First-principles data

## α-quartz silicon dioxide (space group #154), Hf_Si-H_i complex, charge 0, spin 1/2, about C1 symmetry, nucleus: O with 2 Si at 1.61 to 1.62 Å, 2.33 Å from the atom with the most spin, mean of 2 alike
r2SCAN on HSE06 geometries results
remark: this charge is never the stable one
¹⁷O CQ: -5.09 MHz
integrated spin magnetization in the atom's Voronoi volume: 0.028 electrons

## HfO2 (space group Pca21), Si on Hf's site, charge -1, spin 1/2, about C1 symmetry, nucleus: O with 1 Si at 1.70 Å and 2 Hf at 2.09 to 2.24 Å, 1.7 Å from the atom with the most spin
HSE06 results
remark: the electron may be partly the host's own; the sign means little, as η is near 1
¹⁷O CQ: -3.52 MHz
EFG asymmetry parameter η: 0.94